compound  system  method  remark  initial-state O 1s binding-energy shift (relative to its element's mean in the defect-free film) [eV]  initial-state O 1s binding-energy shift (relative to the same atom without the defect) [eV]
amorphous In-Zn oxide (In:Zn = 1:5)  O atom (bonded to 1 In and 3 Zn; 2.86 Å from the defect) at an O vacancy holding two H (charge +2; as one H on metal and a hydroxyl; the missing O was bonded to 2 In and 2 Zn; nearest metals Zn at 1.8 Å, In at 2.4 Å, In at 2.4 Å, Zn at 2.8 Å and Zn at 3.6 Å)  DFT-r2SCAN  not checked against measurements; a learned potential made the glass; without the cell's charged background, about 0.2 eV higher per unit of positive charge; with the core hole its sign may differ  0.31  0.16
amorphous In-Ga-O with In:Ga = 3:1  O atom (bonded to 3 In; to 4 In without the defect; 2.81 Å from the defect) at an O vacancy holding one H (charge -1; as H on metal; the missing O was bonded to 4 In; nearest metals In at 2.0 Å, In at 2.3 Å, In at 2.3 Å, In at 2.3 Å and In at 3.6 Å)  DFT-r2SCAN  not checked against measurements; a learned potential made the glass; it may ionize in a larger cell; metals trap two of the electrons, and in HSE06 such forms are almost never as stable as charge +1; without the cell's charged background, about 0.2 eV higher per unit of positive charge; with the core hole its sign may differ  0.20  -0.23
amorphous In-Zn oxide (In:Zn = 5:1)  O atom (bonded to 3 In; to 3 In and 1 Zn without the defect; 3.06 Å from the defect) at interstitial H (charge -1; as H on metal; nearest metals In at 1.9 Å, In at 2.0 Å, Zn at 2.7 Å, In at 2.9 Å and In at 3.5 Å)  DFT-r2SCAN  not checked against measurements; a learned potential made the glass; usually not the lowest form at this charge; includes a lasting rearrangement of the glass; without the cell's charged background, about 0.2 eV higher per unit of positive charge; with the core hole its sign may differ  -0.54  -0.30
a-In–Ga–Zn–O with cation ratio In:Ga:Zn = 1:4:1  O atom (bonded to 1 In, 1 Ga and 1 Zn; 2.82 Å from the defect) at an O vacancy (charge 0; the missing O was bonded to 3 Ga; nearest metals Ga at 1.4 Å, Ga at 1.7 Å, Ga at 2.4 Å, Ga at 3.5 Å and In at 3.6 Å)  DFT-r2SCAN  not checked against measurements; a learned potential made the glass; with the core hole its sign may differ  -0.22  0.32
a-In–Ga–Zn–O with cation ratio In:Ga:Zn = 2:3:1  O atom (bonded to 1 In and 2 Ga; 2.03 Å from the defect) at interstitial H (charge -1; as a hydroxyl; nearest metals In at 2.6 Å, Ga at 2.8 Å, In at 2.9 Å, Ga at 3.0 Å and In at 3.1 Å)  DFT-r2SCAN  not checked against measurements; a learned potential made the glass; metals trap two of the electrons, and in HSE06 such forms are almost never as stable as charge +1; includes a lasting rearrangement of the glass; without the cell's charged background, about 0.2 eV higher per unit of positive charge; with the core hole its sign may differ  0.09  0.60
amorphous In-Zn oxide (In:Zn = 2:1)  O atom (bonded to 3 In and 1 Zn; 3.03 Å from the defect) at an O vacancy holding one H (charge +1; as H on metal; the missing O was bonded to 3 In and 1 Zn; nearest metals In at 2.3 Å, In at 2.4 Å, In at 2.4 Å, Zn at 2.7 Å and In at 2.9 Å)  DFT-r2SCAN  not checked against measurements; a learned potential made the glass; the structure isn't a minimum in HSE06; includes a lasting rearrangement of the glass; without the cell's charged background, about 0.2 eV higher per unit of positive charge; with the core hole its sign may differ  0.26  -0.05